Task: estimate the r²SCAN with half a core hole result for an O atom (neighbours Ga at 1.82 Å (which has 4 O), Ga at 1.84 Å (4 O), Zn at 1.97 Å (3 O); 2.66 Å from the defect) at an O vacancy (charge 0; the missing O was bonded to 2 Ga and 2 Zn; nearest metals Ga at 1.2 Å, Zn at 1.8 Å, Zn at 1.9 Å, Ga at 2.6 Å and Ga at 2.9 Å) in a-InGaZnO4 at a low density of 5.53 g/cm³ (remark: such values missed their lab check; a learned potential made the glass).
Answer: shift in the O K-edge absorption threshold with respect to the same atom without the defect -0.17 eV and shift in the center of gravity of the O K-edge absorption relative to the same atom without the defect -0.12 eV